DFT results

[PET-OMAD-S (machine-learned potential)] TaAs (I41md): elastic constant C44 = 91.06 GPa